First-principles data

formula & case & theory & remark & energy separation from the monolayer WS$_{2}$ VBM up to the (+1/0) transition level [eV] & energy separation from the monolayer WS$_{2}$ VBM up to the (+1/-1) transition level [eV] \\
\hline
interstitial H atom close to the interface of amorphous HfO$_{2}$ with single-layer WS$_{2}$ & 6.0 Å into the amorphous HfO2 from interface 1, bonded to 1 O at charge +1, bonded to 2 Hf at charge -1 & r2SCAN+rVV10 & one site in one model; one charge is only metastable; not converged with the cell's size; its depth differs with its charge; the same calculation in HSE06 missed its lab check & 3.97 & 2.49 \\